DFT results

1. a free-standing (010) film of 8 cation layers cut from polar orthorhombic (Pca21) ZrO2, polar axis c, with 2 H2O taken up on each face per 27 Å² cell: PBEsol on r2SCAN+rVV10 geometries (remark: the same calculation in r2SCAN+rVV10 missed its lab check) surface energy σ (mean of both faces, relative to the crystal and free H2O at 0 K) -0.17 J m-2, adsorption energy per H$_2$O relative to the bare film (negative if favorable) -1.575 eV
2. a free-standing (100) film of 6 cation layers cut from monoclinic (P21/c) HfO2, with 2 HCl taken up on each face per 27 Å² cell: HSE06 on r2SCAN+rVV10 geometries (remark: not checked against measurements) surface energy σ (mean of both faces, relative to the crystal and free HCl at 0 K) -0.05 J m-2, E$_{form}$ from bulk monoclinic P21/c and free molecular HCl at 0 K -13.5 meV per cation, adsorption energy per HCl relative to the bare film (negative if favorable) -1.587 eV
3. free-standing Hf$_{0.5}$Zr$_{0.5}$O$_2$ slab (parent phase: antipolar orthorhombic Pbca, orientation: (100), cation layers: 7), indexed on a 10.0 × 5.2 × 5.1 Å cell, Hf and Zr in alternate planes, bare: LDA on r2SCAN+rVV10 geometries (remark: not checked against measurements) surface energy σ (mean of both faces) 2.22 J m-2, E − E(bulk monoclinic P21/c) 552.1 meV per cation, energy of the uncleaved crystal above the bulk monoclinic phase (space group P21/c) 26.8 meV per cation, magnitude of the vacuum potential step across the slab 0.15 eV